We ran DFT (r2SCAN) on Sr₄BiAsO (space group I4mm) and found that its powder SHG coefficient is 7.29 pm/V, its largest second-harmonic generation d coefficient for all-parallel polarisations is 10.5 pm/V and its nonlinear optical Miller delta δM is 0.028 pm/V.
We ran DFT (r2SCAN) on BaAu₂O₄ (space group I4₁/a) and found that its a-axis thermal pressure coefficient at 300 K is 2.3 MPa/K, its thermal pressure coefficient along the b axis at 300 K is 2.3 MPa/K and its temperature derivative of thermal pressure in the c direction at 300 K is 2.5 MPa/K.